We ran r2SCAN on the (001) surface plane of tetragonal PuOF (plutonium(III) oxyfluoride) in P4/nmm, No. 129 (F-terminated, with Pu beneath) and found that its isotropic surface stress f (tensile positive) is 1.4 N/m.
When the (10-2) surface plane of monoclinic MnSb<sub>2</sub>S<sub>4</sub> (S-terminated, with S, S and Sb beneath) is calculated with r2SCAN+rVV10, the outward shift δz of outer S atoms with respect to mid-slab is 0.14 Å.
We ran r2SCAN+rVV10 with HSE06 band edges on Ag2CdGeTe2Se2 in C2 and found that its p-type pinning level above the valence band edge is 0.20 eV and its depth of the n-type pinning level below E<sub>C</sub> is 0.22 eV.
When Al on Hf's site next to Mg on Hf's site in monoclinic HfO2 in P21/c is calculated with r2SCAN (remark: the host may rearrange around Al_Hf–Mg_Hf(-1)), the metastable transition level ε(-1/-2) measured from the VBM is 1.22 eV.
When Cd vacancy in MgCd4Te5 in I-4m2 (site 4e at 0 0 0.2) is calculated with r2SCAN+rVV10 with HSE06 band edges (remark: further charges may be stable), the unpaired electron count at charge +2 is 0.00, the unpaired electron count at charge 0 is 0.00, the unpaired electron count at charge -1 is 1 and the unpaired electron count at charge -2 is 0.00.
When the (111) surface of AuCu3-type YSn3 in Pm-3m (ending in YSn3 over YSn3) is calculated with r2SCAN, the isotropic surface stress f (tensile positive) is 1.5 N/m.
We ran r2SCAN on the (10-11) surface plane of hexagonal Na<sub>3</sub>As (trisodium arsenide) in P6<sub>3</sub>/mmc, No. 194 (Na-terminated, with 2 Na beneath, from the bulk band edges) and found that its conduction band minimum below the vacuum level is 2.04 eV.
We ran r2SCAN on the (001) surface plane of scheelite-type CaZnF<sub>4</sub> (terminated by 2 F, with CaZn beneath) and found that its energy of occupied surface states above the valence band maximum is 0.37 eV and its isotropic surface stress f (tensile positive) is 0.6 N/m.